According to r2SCAN on r2SCAN+rVV10 geometries, a surface Mo atom (bonded to H and 10 Mo; level with the adsorbate-free surface's top heavy atom; one of 3 alike) beside the adsorbed product of the step OH* → O* + H* (earlier: OH is adsorbed alone) on clean Mo(110) (coverage 0.89 × 10¹⁴ cm⁻²) (remark: the product may have lower forms) has a net Bader charge of the molybdenum atom in the ground state of 0.13 e and a Q_Bader of Mo (final state, incl. core-hole charge) of -0.29 e.